Simulation summary

formula	space group	system	functional	result
TlNaTiF6	F-43m	on the lattice of KNaTiF6	PBE	⟨dNN⟩ 2.059 Å; mean distance between the thallium site and the 12 closest atoms 2.978 Å
MgZn3S2Se2	Amm2	-	LDA	ΔHf -0.92 eV atom⁻¹
ScZrRu3Ni3	P-4m2, No. 115	5 GPa	LDA	volume 13.0 Å³/atom
high-temperature clinoenstatite (magnesium metasilicate)	C2/c, No. 15	(001) plane strained biaxially by +1.5%	PBEsol	average electron effective mass 0.42 m_0